With HSE06 hybrid DFT, we obtain for Cd$_{14}$GeTe$_{16}$ (P$\bar{4}$2m) a calculated VBM–CBM gap of 1.5 eV.